Computed values

CaAgGe2(010) slab (space group P2_1/m, No. 11), 8.5 Å thick film | HSE06 (remark: doubtful: it includes the strain energy of another functional's geometry) | surface energy γ: 0.76 J/m²
BaDy2NiO5 (space group Immm), (100) surface, 5.6 Å film | MACE-MPA-0 (machine-learned potential) | surface energy γ: 1.39 J/m²
Au2Cu (space group I4/mmm), (001) surface, 17.2 Å film | EAM (force field) | surface energy γ: 1.15 J/m²
Rb2ZnGe(010) slab (space group Cmcm, No. 63), 7.8 Å thick film | PBEsol | surface energy γ: 0.33 J/m²
Ca3Bi2Sb(10-10) slab (space group P6_3/mcm, No. 193), 21.5 Å thick film | r2SCAN (remark: doubtful) | surface energy γ: 0.53 J/m²
Pt4Si (space group P4/nmm), (100) surface, 5.9 Å film | HSE06 (remark: doubtful: it includes the strain energy of another functional's geometry) | surface energy γ: 1.86 J/m²
CsPb2Cl5(100) slab (space group Immm, No. 71), 10.8 Å thick film | PBEsol | surface energy γ: 0.21 J/m²
Nb3Cr(110) slab (space group Fm-3m, No. 225), 9.0 Å thick film | PBEsol | surface energy γ: 2.43 J/m²
In8Al(100) slab (space group I4/mmm, No. 139), 20.3 Å thick film | PBEsol | surface energy γ: 0.52 J/m²
In2Al3P3Sb2 (space group R3m), (11-20) surface, 8.3 Å film | r2SCAN+D4 (remark: doubtful: it includes the strain energy of another functional's geometry) | surface energy γ: 0.62 J/m²
RbLiWO4 (space group I-4), (100) surface, 11.5 Å film | PBEsol | surface energy γ: 0.26 J/m²
TiTa2Nb2(100) slab (space group C2/m, No. 12), 20.0 Å thick film | LDA (remark: doubtful: it includes the strain energy of another functional's geometry) | surface energy γ: 3.08 J/m²
NaLiO2 (space group P63/mmc), (11-20) surface, 6.6 Å film | r2SCAN+D4 | surface energy γ: 0.90 J/m²
Cs2OsO2Cl4(100) slab (space group I4/mmm, No. 139), 10.8 Å thick film | MACE-MPA-0 (machine-learned potential) | surface energy γ: 0.10 J/m²
WMoC(10-10) slab (space group P-3m1, No. 164), 7.9 Å thick film | PBEsol | surface energy γ: 3.36 J/m²
Ca2Al3(100) slab (space group Fdd2, No. 43), 12.7 Å thick film | PBEsol | surface energy γ: 0.99 J/m²
HfZr4Zn(110) slab (space group P4/mmm, No. 123), 4.4 Å thick film | BEEF-vdW (remark: doubtful: it includes the strain energy of another functional's geometry) | surface energy γ: 1.53 J/m²
Ba2Al(010) slab (space group C2/m, No. 12), 9.1 Å thick film | HSE06 (remark: doubtful: it includes the strain energy of another functional's geometry) | surface energy γ: 0.32 J/m²
Rh2Pt(0001) slab (space group P-3m1, No. 164), 13.2 Å thick film | HSE06 (remark: doubtful: it includes the strain energy of another functional's geometry) | surface energy γ: 2.54 J/m²
RhIn2(111) slab (space group Fm-3m, No. 225), 3.6 Å thick film | rMS-RPBEl | surface energy γ: 0.82 J/m²
Nb4GeSe8(001) slab (space group F-43m, No. 216), 10.4 Å thick film | PET-OMat-S (machine-learned potential) | surface energy γ: 0.22 J/m²
Rb4Hg2O(010) slab (space group C2/m, No. 12), 10.6 Å thick film | BEEF-vdW (remark: doubtful: it includes the strain energy of another functional's geometry) | surface energy γ: 0.14 J/m²
BaTeS3 (space group Pnma), (001) surface, 22.0 Å film | HISS (remark: doubtful: it includes the strain energy of another functional's geometry) | surface energy γ: 0.27 J/m²
TaMnCo2(110) slab (space group Fm-3m, No. 225), 8.3 Å thick film | r2SCAN | surface energy γ: 2.78 J/m²